Computed values

- monoclinic I1 Li1 O4 (P2₁/c): rev-vdW-DF2 density 4.83 g/cm³, energy above competing phases 131 meV/atom
- orthorhombic Al2 Li1 O6 Sb1 (Pmn2₁): r2SCAN formation energy -2.53 eV/atom